We ran BEEF-vdW on the (100) surface of ZrTi4Ir (C2/m) (8.1 Å film) (remark: doubtful: it includes the strain energy of another functional's geometry) and found that its specific surface energy is 2.37 J m-2.
We ran PBEsol on Nb substituting for Ti (site 3 of 3) in Al2Ti3HfC2 (No. 156) (on 1 of 12 sublattice sites) and found that its ΔE_sub is 0.19 eV.
When ZnRh2 (No. 139) is calculated with vdW-DF3-opt2, the DOS within ~0.2 eV of EF is 1.270 states/eV per atom and the Fermi-surface average of vF is 2.867 10⁵ m/s.
We ran vdW-DF2 on In substituting for Cu (site 1 of 2) in Cu3AsS4 (No. 121) (on 1 of 12 sublattice sites) (remark: doubtful: it includes the strain energy of another functional's geometry) and found that its ΔE_sub is -0.87 eV.